Computed values

compound  symmetry  method  remark  result
TaWCu2  Fm-3m  DFT (r2SCAN)  doubtful: the cell is unstable against strain in DFT  elastic stiffness coefficient c11 96.91 GPa; elastic stiffness coefficient c12 290.7 GPa; elastic stiffness coefficient c44 89.42 GPa
InB2N2P  P3m1  MACE-MPA-0 (machine-learned potential)  -  elastic stiffness coefficient c11 -111.6 GPa; elastic stiffness coefficient c12 483.1 GPa; elastic stiffness coefficient c13 63.93 GPa; elastic stiffness coefficient c33 304.8 GPa; elastic stiffness coefficient c44 30.33 GPa
NaNCO  R3m  DFT (PBEsol)  -  elastic stiffness coefficient c11 35.15 GPa; elastic stiffness coefficient c12 13.12 GPa; elastic stiffness coefficient c13 20.41 GPa; elastic stiffness coefficient c33 90.89 GPa; elastic stiffness coefficient c44 0.51 GPa
CoAuAl2  Fm-3m  EAM (force field)  -  elastic stiffness coefficient c11 15.68 GPa; elastic stiffness coefficient c12 72.67 GPa; elastic stiffness coefficient c44 32.19 GPa